HSE06 run on CsRbNaAs (space group P6_3mc, no. 186) finished: density = 3.344 g/cm^3, mean nearest-neighbour distance = 3.399 Å, unit-cell parameter a = 5.420 Å, c-axis length = 12.35 Å, average nearest-neighbor distance around Rb (CN = 11) = 3.779 Å, average nearest-neighbor distance around Cs (CN = 11) = 3.828 Å